Within PBEsol on HSE06 geometries, an indium–aluminum defect pair (InSn–AlSn) in rutile stannic oxide (charge -1, spin 1/2, about Cs symmetry, nucleus: Sn with 6 O at 2.05 to 2.07 Å, 4.83 Å from the atom with the most spin) (remark: the isotropic part lacks core polarization) is found to have a ¹¹⁹Sn isotropic hyperfine parameter of 24.1 MHz and an anisotropic ¹¹⁹Sn hyperfine coupling constant b (A∥ = a + 2b) of 0.40 MHz.